Simulation summary

Q: What does DFT-r2SCAN give for diffusion of the Ti_La-V_La complex in hexagonal La2O3 (P-3m1, trigonal) (path: the lowest for long-range travel within one plane, charge -2) (remark: not checked against measurements)?
A: The Em is 2.00 eV, the volume of migration, defined as +∂Em/∂p is 15.8 Å³, the rate of change of the diffusion barrier with equibiaxial tensile strain in the (001) plane is -120 meV/%, the minimum strain derivative of the migration barrier over orientations, uniaxial stress along [100] (tensile strain positive) is -116 meV/% and the max. dE_m/dε over orientations (uniaxial stress ∥ [100], tensile ε > 0) is 132 meV/%.

Task: estimate the DD-r2SCAN result for O on C's site in 4H-SiC (P63mc) (on the quasi-cubic site of C, net spin 1 μB at charge +1 and 0 μB at charge 0, in a metastable form at charge +1).
Answer: configuration coordinate displacement ΔQ for the +1/0 transition 4.08 amu^½ Å and max. atomic displacement, +1/0 0.58 angstrom

Q: What does r2SCAN + T-matrix and Boltzmann transport give for an antimony dopant on an indium site in InAs (defect charge +2, carrier-phonon scattering not included) (remark: this method missed its lab check on dopants that give free carriers; the defect's scattering is probably a little low; the host's gap nearly or wholly closes in this functional)?
A: The n_defect for a 10% reduction in κL at room temperature is 3.7e+19 cm^-3 and the n_defect for a 50% reduction in κL at room temperature is 8.7e+20 cm^-3.

Task: estimate the DFT-PBEsol result for HfO2 in the orthorhombic Pbcn structure with 3.12% Ti substitution on the cation sublattice (fully relaxed, single Hf31TiO64 SQS) (remark: not checked against measurements).
Answer: energy difference from the polar Pca2_1 phase, E − E(Pca2_1) 53.3 meV per formula unit